First-principles data

Crystal; Space group; Theory; Inverse range of the screening [Å⁻¹]
Ba₆Al₂O₈(O₂); I4/m, tetragonal; a fit to the RPA's screening (on r2SCAN's bands); 1.35
zinc-blende beryllium telluride; -; a fit to the RPA's screening (on r2SCAN's bands); 1.21
AgMg₂AlS₄; I4̄2m, tetragonal; a fit to the RPA's screening (on r2SCAN's bands); 1.23
Ag₂MgGeTe₄; I4̄2m, tetragonal; a fit to the RPA's screening (on r2SCAN's bands); 1.12
CsAsSe₃; P2₁, monoclinic; a fit to the RPA's screening (on r2SCAN's bands); 1.14
RhAsTe; P2₁3, cubic; a fit to the RPA's screening (on r2SCAN's bands); 1.36
MgHgTe₂; R3m, rhombohedral; a fit to the RPA's screening (on r2SCAN's bands); 1.10
Ag2HgGeSe2S2; Pc; a fit to the RPA's screening (on r2SCAN's bands); 1.21
cubic indium monophosphide; F4̄3m, cubic; a fit to the RPA's screening (on r2SCAN's bands); 1.19
defect stannite zinc selenogallate; -; a fit to the RPA's screening (on r2SCAN's bands); 1.21
BaAg₂GeS₄; I4̄2m, tetragonal; a fit to the RPA's screening (on r2SCAN's bands); 1.28
La₃Ga₅SnO₁₄; P321, trigonal; a fit to the RPA's screening (on r2SCAN's bands); 1.41
Sr₈Sb₄OF₂; I4/mmm, tetragonal; a fit to the RPA's screening (on r2SCAN's bands); 1.17
Cd2Si2AsP3; C2; a fit to the RPA's screening (on r2SCAN's bands); 1.23
BiIn₂AsS₆; Cm, monoclinic; a fit to the RPA's screening (on r2SCAN's bands); 1.25
GeSeS; P2₁/c, monoclinic; a fit to the RPA's screening (on r2SCAN's bands); 1.20
Ca₄Ta₂O₉; P3̄c1, trigonal; a fit to the RPA's screening (on r2SCAN's bands); 1.41
CdZn₄O₅; I4̄m2, tetragonal; a fit to the RPA's screening (on r2SCAN's bands); 1.35
strontium diiodide; Pbca, orthorhombic; a fit to the RPA's screening (on r2SCAN's bands); 1.16
BaCdPF; P4/nmm; a fit to the RPA's screening (on r2SCAN's bands); 1.25
AgZnGaSe₃; C222₁, orthorhombic; a fit to the RPA's screening (on r2SCAN's bands); 1.21
C₆H₄B₂N₂SeCl₆; C2/c, monoclinic; a fit to the RPA's screening (on r2SCAN's bands); 1.25
CaSn₃S₄; Pm, monoclinic; a fit to the RPA's screening (on r2SCAN's bands); 1.22
Ba₂La₂Se₅; Cmcm, orthorhombic; a fit to the RPA's screening (on r2SCAN's bands); 1.19
Hg₆Si₂O₇; C2/m, monoclinic; a fit to the RPA's screening (on r2SCAN's bands); 1.28
GaAl₂P₃; Cc, monoclinic; a fit to the RPA's screening (on r2SCAN's bands); 1.22
Ag2HgSiTe2S2; C2; a fit to the RPA's screening (on r2SCAN's bands); 1.22
Al₁₇O₂₁N₃; P1, triclinic; a fit to the RPA's screening (on r2SCAN's bands); 1.46
cinnabar (HgS); P3221; a fit to the RPA's screening (on r2SCAN's bands); 1.27
AgScSe₂; P3̄m1, trigonal; a fit to the RPA's screening (on r2SCAN's bands); 1.30
Ca₂PN₃; Cmce, orthorhombic; a fit to the RPA's screening (on r2SCAN's bands); 1.42
Ga₂Si₂O₇; P2₁/c, monoclinic; a fit to the RPA's screening (on r2SCAN's bands); 1.43